First-principles data

Within r2SCAN, B1 Os6 Si2 (P-62m, hexagonal) is found to have an electronic density of states near the Fermi level (within about 0.2 eV) of 0.597 states/eV per atom.